DFT results

compound, space group, theory, vibrational Helmholtz free energy at 50 K [meV per atom], vibrational Helmholtz free energy at 100 K [meV per atom], vibrational Helmholtz free energy at 200 K [meV per atom], vibrational Helmholtz free energy at 298 K [meV per atom], vibrational Helmholtz free energy at 600 K [meV per atom], vibrational Helmholtz free energy at 1000 K [meV per atom]
YIrAl, "Pnma, no. 62", r²SCAN, 30, 26, 6, -24, -161, -402
LaMo₃(BO₃)₄, "R32, no. 155", r2SCAN+U, 97, 95, 88, 74, 2, -144